DFT-HSE06 predicts that Ti on Si's site next to a vacancy of Si in 4H-SiC (P63mc) (4H polytype, charge -2, spin 1, on the hexagonal site of Si and the quasi-cubic site of Si, about Cs symmetry, nucleus: C with 3 Si at 1.84 Å, 3.33 Å from the atom with the most spin) has a ¹³C hyperfine tensor eigenvalue with the smallest absolute value of 35.4 MHz, an intermediate-magnitude principal value of the ¹³C hyperfine tensor of 36.1 MHz, an A(¹³C) principal value (largest in magnitude) of 106 MHz and a core-polarization correction to the ¹³C Fermi-contact hyperfine coupling of -26.9 MHz. DFT-HSE06 predicts that As_C in diamond (carbon) (charge 0, spin 1/2, about C3v symmetry, nucleus: C with 4 C at 1.52 to 1.56 Å, 2.55 Å from the atom with the most spin, mean of 3 alike) (remark: the cell is far too small for this state) has a ¹³C hyperfine tensor eigenvalue with the smallest absolute value of 37.0 MHz, an intermediate-magnitude principal value of the ¹³C hyperfine tensor of 37.7 MHz, an A(¹³C) principal value (largest in magnitude) of 37.7 MHz and a core-polarization correction to the ¹³C Fermi-contact hyperfine coupling of 1.12 MHz.